DFT results

We ran r²SCAN on Ca at the Ba position (Ca_Ba) in Ba₆HfO₈ (Fm3̄m) (1 in 12) and found that its substitution energy is -0.22 eV.
When Ta at the Mn position (Ta_Mn) in Heusler Co₂MnSi (Fm3̄m) (1 in 8) is calculated with PBEsol, the substitution energy is 0.27 eV.
We ran r²SCAN on Ag at the Pb position (Ag_Pb) (3-fold site) in O₄Pb₃ (P4₂/mbc) (1 in 12) and found that its substitution energy is 3.30 eV.
We ran PBEsol on O at the N position (O_N) in pyrite-type N₂Pd (Pa3̄) (1 in 32) (remark: doubtful) and found that its substitution energy is -0.65 eV.